Calculated properties

Compound & Space group & Case & experimental value & Theory & Remark & Result \\
\hline
Ga$_5$Sb$_2$P$_2$As & #6 & - & - & DFT (PBEsol) & doubtful: the gap is so narrow that the bands may be crossed or inverted & calculated bandgap 0.10 eV \\
TaNbN2 & Pmm2 & O substituting for N (site 2 of 4), 1 in 12 & - & DFT (PBEsol) & - & N(E) within ~0.4 eV of E$_F$ 0.105 states/eV per atom \\
GaAs & P3m1 & Ge substituting for Ga, 1 in 18 & - & DFT (PBEsol) & doubtful & energy of substitution 1.04 eV \\
CaGa$_2$P$_2$ & #194 & neutral H in an interstitial position (H$_{i}$), 30-atom supercell & - & DFT (PBE) & doubtful & total spin moment m$_s$ of the cell 0.379 μB; largest atomic spin magnetic moment 0.029 μB \\
Ti$_2$SiGe$_3$ & #13 & - & - & DFT (PBE) & - & N(E) within ~0.4 eV of E$_F$ 0.367 states/eV per atom \\
Zr$_2$SSe$_3$ & #8 & - & - & PBE0@PBE & - & calculated direct gap E$_g$,dir 1.964 eV \\
PbSnSSe & #160 & (11$\bar{2}$0) facet, 10.7 Å thin film & - & DFT (PBE) & - & electron affinity (EA) 3.80 eV \\
niobium disilicide & #151 & Zr at the Nb position (Zr$_{Nb}$), site fraction 1/9 & - & PET-OMat-S (machine-learned potential) & - & energy of substitution 0.15 eV \\
InGa$_4$Sb$_5$ & #160 & (11$\bar{2}$0) facet, 6.7 Å thin film & - & DFT (PBE) & - & ionization potential (IP) 4.60 eV \\
Mg$_2$Cd$_2$ZnS$_3$Se$_2$ & #1 & - & - & DFT (r2SCAN) & - & mass density 4.055 g cm⁻³; ⟨d$_{NN}$⟩ 2.454 Å; mean separation ⟨d⟩ between cadmium and its 4 closest neighbors 2.595 Å; mean separation ⟨d⟩ between magnesium and its 4 closest neighbors 2.500 Å \\
GaAl$_4$BAs$_6$ & #8 & - & - & PET-OMat-S (machine-learned potential) & - & shear modulus (VRH average) 43.36 GPa; Hill-averaged Young's modulus 108.4 GPa; highest Γ-point phonon frequency of the simulation cell 566.3 cm^-1; enthalpy of mixing ΔH$_{mix}$ from the Cm end members GaAl$_5$As$_6$ and GaB$_5$As$_6$ 67.05 meV atom⁻¹ \\
cobaltic fluoride & #167 & (10$\bar{1}$0) facet, 5.9 Å thin film & - & DFT (PBE) & not the ground state & net spin moment 1.00 Bohr magnetons per atom \\
columbite-type tin(IV) oxide & - & - & SnO2 (rutile, P42/mnm): formation enthalpy = -138.8 kcal/mol, or -2.006 eV/atom & DFT (PBE) & - & heat of formation -1.59 eV per atom \\
GaInS$_3$ & #148 & - & - & DFT (PBEsol) & doubtful & ⟨ε$_∞$⟩ 10.28; n$_{avg}$ (long-wavelength limit, mean over directions) 3.206 \\
PtAuIn$_4$ & #166 & - & - & DFT (PBE) & - & lowest Γ-point phonon frequency excluding acoustic modes (imaginary reported as negative) 40.47 cm^-1 \\
Mg3SSeTe & #44 & - & - & DFT (PBEsol) & - & calculated largest spacing between adjacent energy levels near the Fermi level 1.852 eV; calculated energy gap between occupied and unoccupied states 1.852 eV \\
vanadium(IV) sulfide & #164 & atomically thin sheet, 3-layer & - & DFT (r2SCAN) & - & work function Φ 5.61 eV \\
Ta3Al5 & P4/mmm & neutral Al vacancy (next to 8 Al and 4 Ta), 32-atom cell & - & DFT (r2SCAN) & - & N(E) within ~0.4 eV of E$_F$ 0.350 states/eV per atom \\
Na$_2$PdC$_2$ & #164 & (11$\bar{2}$0) facet, 6.7 Å thin film & - & HSE06@PBE & - & electron affinity (EA) 3.26 eV \\
zinc silicon nitride & #156 & neutral vacant Zn site (Vac$_{Zn}$), 36-atom supercell & - & DFT-LDA & doubtful & total spin moment m$_s$ of the cell 0.220 μB; largest atomic spin magnetic moment 0.021 μB \\
VNbO4 & Pmma & - & - & DFT (PBEsol) & - & unit-cell edge length a 3.894 Å; lattice constant b 6.132 Å; c-axis length 8.838 Å; mass density 3.272 g cm⁻³; ⟨d$_{NN}$⟩ 1.859 Å; mean separation ⟨d⟩ between niobium and its 5 closest neighbors 1.955 Å \\
Sc2PCl3 & P4/mmm & S substituting for Cl (4-fold site), 8.33% S & - & DFT (PBEsol) & doubtful & N(E) within ~0.4 eV of E$_F$ 0.299 states/eV per atom \\
GaAl$_2$Sb$_3$ & #156 & (11$\bar{2}$0) facet, 10.9 Å thin film & - & hybrid DFT (HSE06) & - & electron affinity (EA) 4.13 eV \\
ScInGa2O6 & P-3m1 & - & - & DFT (PBE) & - & effective mass of electrons 0.30 mₑ \\